Calculated properties

crystal; system; method; remark; sole stable charge state [e]
4H-silicon carbide; Ge_{Si}, substitutional site 2b, coordination number 4 with C ligands, mean bond length at the site 1.89 Å; r²SCAN with HSE06 band edges; -; 0.00
alpha-silicon nitride; Li_{i}; HSE; "the carriers may be the host's own; a lower state may be missing; a further charge may be stable; this method missed its lab check"; 1